BaTi2Mn2O9 in Pmmn was studied in PBE+U, where its cell volume per atom equals 12.3 Å^3/atom.

Within PBE+D3(BJ), trigonal Te2Zr in P-3m1, trigonal ((0001)-plane biaxial strain: +3%, cell clamped out of plane) is found to have a calculated energy band gap of 0.00 eV.

Within PET-OMat-S (machine-learned potential), PdIrAl4 in P4/mmm is found to have an enthalpy of formation of -0.57 eV atom⁻¹.

Ge4N4OS in Cm was studied in DFT-LDA, where its average electron effective mass equals 0.29 m_0.

Within MACE-MPA-0 (machine-learned potential), rhombohedral C2TaZr in R-3m, rhombohedral (+1.2% shear deformation between [0001] and [1-100]) is found to have a strain energy of 1.276 meV atom⁻¹ and a shear stress τ of 2.839 GPa.

Within GGA-PBE, monoclinic CrO2Pt in C2/m, monoclinic (+1.5% [001] uniaxial strain) is found to have an electronic DOS in a window of about ±0.4 eV centered on the Fermi energy of 0.200 states/eV per atom, a highest spin moment of any atom of 2.664 Bohr magnetons, a strain energy of 2.683 meV atom⁻¹ and a uniaxial tensile stress (negative in compression) of 5.443 GPa.

ZrSiO4 in I41/amd was studied in GGA-PBE, where its calculated smallest direct gap equals 4.806 eV.

Within SevenNet-l3i5 (machine-learned potential), K2TaNbO6 in P4mm (-2% biaxial strain in the (001) plane) is found to have a strain energy of 11.23 meV atom⁻¹ and a mean in-plane normal stress in the tension-positive convention of -6.476 GPa.

Ba2SbI in P4/mmm (+1.6% biaxial strain in the (001) plane) was studied in PET-OMAD-S (machine-learned potential) (remark: without LO-TO splitting), where its highest phonon wavenumber at q = 0 (without LO–TO splitting) equals 113 cm^-1.

tetragonal Nb2Se6Zn in P42/mnm, tetragonal was studied in GGA-PBE, where its lattice parameter a equals 6.214 Å, its lattice constant c equals 11.13 Å, its calculated density equals 5.601 g/cm3 and its mean nearest-neighbour distance equals 2.560 Å.

Fe in Fm-3m was studied in PET-MAD-S 1.6 (machine-learned potential), where its bulk modulus B0 equals 247 GPa. Experiment gives Fe (phase not stated) a bulk modulus of 172.1 GPa (80 K).

Within DFT-LDA, tetragonal Ag6InSn in P4/mmm, tetragonal ((001) plane strained biaxially by +3%) (remark: doubtful) is found to have a strain energy of 2.935 meV atom⁻¹.